formula; space group; system; theory; remark; conduction band minimum below the vacuum level [eV]; experiment
perovskite SrTaO2N; I4/mcm; (100) surface, ending in O over SrTaN, from the bulk band edges; r²SCAN; -; 3.56; -
Sr2FeUO6; P21/c; (001) surface, ending in half a plane of Sr2O2 over 2 O, from the bulk band edges; HSE; -; 1.04; -
FeB4O7; P21/m; (100) surface, ending in BO over 3 O, from the bulk band edges; r2SCAN+U; -; 2.36; -
MoO5P(010); Cc, no. 9; terminated by 2 O (out of MoO2), with Mo (out of MoO2) and O beneath, from the bulk band edges; r2SCAN+U; -; 5.55; -
ordered Mg0.5Hg0.25Zn0.25S(110); I-42m, no. 121; S-terminated, with 2 Mg beneath, from the bulk band edges; HSE; -; 3.81; -
Ba4OP2(112); I4/mmm, no. 139; terminated by a half-occupied layer of Ba, with Ba beneath, from the bulk band edges; r2SCAN+rVV10; -; 1.40; -
NiMnF6; R-3; (01-12) surface, ending in F over 2 F, from the bulk band edges; r2SCAN+U; -; 6.88; -
AlCuSSe(011); I212121, no. 24; Cu-terminated, with S beneath, from the bulk band edges; r²SCAN; -; 3.53; -
O4PdS(001); C2/c, no. 15; terminated by a half-occupied layer of Pd, with O beneath, from the bulk band edges; HSE; -; 5.19; -
B36CSc2Si9(20-1); Cm, no. 8; terminated by 2 Sc, with Si beneath, from the bulk band edges; r²SCAN; -; 4.06; -
zinc-blende AsGa(100); -; terminated by a half-occupied layer of Ga, with As beneath, from the bulk band edges; r²SCAN; -; 3.84; electron affinity = 4 eV (single crystal, (100) face, photoemission yield spectroscopy)
Ba3Sr3As2P4; P-62m; (11-20) surface, ending in Sr over 2 Sr, from the bulk band edges; HSE; The ionisation energy lies outside the usual range, so it may be wrong; 0.96; -
Ca2O4V(010); Pbam, no. 55; CaO-terminated, with O beneath, from the bulk band edges; r2SCAN+U; -; 1.77; -
Ti3Sn2O10; Cmm2; (100) surface, ending in 5 O over Ti6Sn4O10, from the bulk band edges; HSE; -; 5.22; -
BaCe2FeS5(101); I4/mcm, no. 140; terminated by a half-occupied layer of S, with S, Ce and S beneath, from the bulk band edges; r²SCAN; -; 4.34; -
Ba8N7Ni6(11-1); C2/c, no. 15; terminated by a half-occupied layer of Ba, with BaNi and N beneath, from the bulk band edges; r²SCAN; -; 2.11; -